Simulation summary

At the HSE06 on r2SCAN geometries level, an In atom (bonded to 6 O; 2.74 Å from the defect) at interstitial H (charge +1; as a hydroxyl; nearest metals Zn at 2.5 Å, In at 2.5 Å, Ga at 2.5 Å, Zn at 2.6 Å and In at 2.7 Å) in non-crystalline In–Ga–Zn oxide with [In]:[Ga]:[Zn] = 1:3:2 (remark: such values missed their lab check, which had only other elements; a learned potential made the glass) shows a quadrupole coupling C_Q of ¹¹⁵In of -212 MHz. At the ωB97M-V//ωB97X-D3(BJ) level, the gas-phase silylation Ru(C2H5)Cp(CO)2 + SiHCl3 → Ru(SiCl3)Cp(CO)2 + C2H6 (remark: not checked against measurements; part of the path wasn't followed, so the barrier may be higher) shows an activation enthalpy at 298 K (from separated reactants, singlet path) of 143.2 kJ/mol. According to PBEsol on rescaled r2SCAN geometries, the Ti_Al-F_i pair in tetragonal CuAl$_2$ [#140] (θ phase structure, 96-site supercell) (remark: not checked against measurements; the interaction reaches far, so further shells and periodic images may matter; only an order of magnitude, with no vibrational entropy) has a log10 of the equilibrium pairing constant (the pairs' concentration over the product of the lone atoms', all per host atom, in dilute solution at 100 °C) of 3.0 and a log10 of the equilibrium pairing constant (the pairs' concentration over the product of the lone atoms', all per host atom, in dilute solution at 400 °C) of 2.0. At the ωB97M-V level, the gas-phase reaction W(NtBu)2(OtBu)2 → W(NtBu)2(OH)(OtBu) + Me2C=CH2 (remark: not checked against measurements) shows an activation enthalpy at 298 K (one step) of 219.1 kJ/mol, a Gibbs energy of activation at 298 K and 1 bar (one step) of 214 kJ/mol, a Gibbs energy of activation at 500 K and 1 bar (one step) of 211 kJ/mol, a Gibbs energy of activation at 700 K and 1 bar (one step) of 208 kJ/mol and an activation entropy at 298 K and 1 bar (one step) of 17 J/(mol K).